Computed values

According to r2SCAN+SOC, TaMo7Ga4C4 [P-6m2] (middle pair) has a density of states within about 0.4 eV of the Fermi level of 0.550 states/eV per atom.

According to r2SCAN+rVV10, monoclinic Al₂Zn₂Mg₇ [C2/m, monoclinic] has a density of states within about 0.4 eV of the Fermi level of 0.351 states/eV per atom.

At the r2SCAN+SOC level, tetragonal PtV₇ [I4/mmm, tetragonal] shows a density of states within about 0.4 eV of the Fermi level of 0.860 states/eV per atom.

According to r2SCAN+SOC, a Sb-for-P substitution (Sb_P) in hexagonal AlGa₂N₂P [P6₃mc, hexagonal] (1/6 substitution) has a density of states within about 0.4 eV of the Fermi level of 0.064 states/eV per atom.

At the HSE06 level, a neutral Ge vacancy (V_Ge) in orthorhombic Ru₂LaGeN [Cmcm, orthorhombic] (simulation box of 30 atoms) shows a density of states within about 0.4 eV of the Fermi level of 0.431 states/eV per atom.

At the HSE06 level, Li substituting for Pd (site 1 of 2) in D022 NbPd3 [I4/mmm] (16.7% Li) shows a density of states within about 0.4 eV of the Fermi level of 0.378 states/eV per atom.

According to r2SCAN, a neutral Cu antisite on the In site (Cu_In) in tetragonal In₂CuPd₉ [P4/mmm, tetragonal] (simulation box of 24 atoms) has a density of states within about 0.4 eV of the Fermi level of 0.842 states/eV per atom.

According to r2SCAN, a neutral Sn vacancy (V_Sn) (4-fold site) in tetragonal Sn₃AlZn₄Ba₂ [P4̄m2, tetragonal] (simulation box of 30 atoms) has a density of states within about 0.4 eV of the Fermi level of 0.313 states/eV per atom.